Calculated properties

4H-SiC (P63mc), Ga on Si's site next to a vacancy of C, 4H polytype, charge 0, spin 1/2, on the hexagonal site of Si and the quasi-cubic site of C, about Cs symmetry, nucleus: C with 4 Si at 1.87 to 1.89 Å, 1.87 Å from the atom with the most spin, mean of 2 alike
functional: DFT-HSE06
A(¹³C) principal value (smallest in magnitude): 23.3 MHz
principal ¹³C hyperfine coupling constant of intermediate magnitude: 23.5 MHz
largest-magnitude principal value of the ¹³C hyperfine tensor: 34.0 MHz
core polarisation term of the ¹³C isotropic HFCC: -2.78 MHz

cubic diamond (C), defect pair of a substitutional B impurity and a substitutional B impurity, charge -1, spin 1/2, about D3d symmetry, nucleus: C with 4 C at 1.53 to 1.55 Å, 2.44 Å from the atom with the most spin, mean of 6 alike
functional: DFT-HSE06
A(¹³C) principal value (smallest in magnitude): 14.9 MHz
principal ¹³C hyperfine coupling constant of intermediate magnitude: 15.0 MHz
largest-magnitude principal value of the ¹³C hyperfine tensor: 26.6 MHz
core polarisation term of the ¹³C isotropic HFCC: -3.71 MHz